compound, system, method, remark, ²⁷Al Fermi contact coupling A_iso [MHz], ²⁷Al anisotropic hyperfine constant b (A∥ = a + 2b) [MHz]
AlN, "aluminum-site zinc paired with aluminum-site zinc (Zn_Al–Zn_Al), charge -1, spin 1/2, about Cs symmetry, nucleus: Al with 4 N at 1.86 to 1.90 Å, 1.86 Å from the atom with the most spin, mean of 2 alike", DFT-HSE06, the isotropic part lacks core polarization, -22.7, 0.54